DFT results

Task: estimate the r²SCAN result for V2MoRh [Cmcm].
Answer: bulk modulus 228 GPa

Q: What does r²SCAN give for Mg2Ag5Al3 [C2/m]?
A: The elastic constant (C11) is 133 GPa, the elastic constant (C12) is 40.7 GPa, the elastic constant (C13) is 70.4 GPa, the elastic constant (C22) is 152 GPa, the elastic constant (C23) is 77.5 GPa and the elastic constant (C33) is 97.6 GPa.

Task: estimate the r²SCAN+rVV10 result for C2H14F4O5SZr [P-1].
Answer: energy of formation -1.35 eV per atom

Task: estimate the r²SCAN+rVV10 result for Rb3Nd2TbS6 [C2/m].
Answer: electron density of states mass 1.3 m_e, effective density of conduction states at 300 K 3.9e+19 per cm³, distance to the next conduction band 0.37 eV, hole mass 0.92 m_e, hole density of states mass 1.8 m_e and effective density of valence states at 300 K 6e+19 per cm³

Task: estimate the r²SCAN+rVV10 result for C16H26Cl2N2O16 [P-1].
Answer: elastic constant (C24) -3.1 GPa, elastic constant (C25) 1.3 GPa, elastic constant (C26) -6.0 GPa, elastic constant (C34) -3.6 GPa, elastic constant (C35) -4.6 GPa and elastic constant (C36) -1.3 GPa

Q: What does r²SCAN+rVV10 shifted to the HSE06 gap give for KPdPaTe3 [Cmcm]?
A: The refractive index at 589 nm (along a) is 3.64, the refractive index at 589 nm (along b) is 3.17 and the refractive index at 589 nm (along c) is 3.84.

Q: What does r²SCAN give for YPtAl3 [Pnma]?
A: The nearest neighbours (Pt–Al) is 2.44 Å and the nearest neighbours (Y–Al) is 3.07 Å.

Q: What does r²SCAN give for KCr(SeO4)2 [C2/m]?
A: The nearest neighbours (Se–O) is 1.61 Å, the nearest neighbours (Cr–O) is 1.95 Å and the nearest neighbours (K–O) is 2.81 Å.